First-principles data

carbon nitride imide (HC2N3) by HSE06 -> computed maximum gap around the Fermi energy 6.106 eV, computed E_gap (HOMO-LUMO) 6.106 eV